PdAgZn2 [Fm-3m]
functional: DFT-r2SCAN
heat of formation: -0.30 eV per atom